First-principles data

Within DD-PBE0 on HSE06 geometries, Nb incorporated on the Al sublattice in sapphire (Al2O3) (charge state 0, total spin 1, approximate point group C3) is found to have a spin population summed over all Al atoms of 0.05 electrons, a spin population summed over all Nb atoms of 1.52 electrons and a spin population summed over all O atoms of 0.43 electrons.